Calculations on a surface Ir atom (bonded to 9 Ir, and to Cl of the adsorbate; 1.2 Å below the adsorbate-free surface's top heavy atom) beside intact adsorbed SiMe2Cl2 on Ir(111)-(2×2) with 0.25 ML of O in fcc sites (adsorbed at an areal density of 0.98/nm²) with PBEsol ΔSCF on r²SCAN+rVV10 geometries (remark: its lab check passed, but had no case like this; at best metastable, as a reacted form is lower) yield an E_B(Ir 4f7/2) (E_F = 0, calibrated to one experimental line) of 60.34 eV and an Ir 4f7/2 relative binding energy (substrate line set to zero) of -0.46 eV.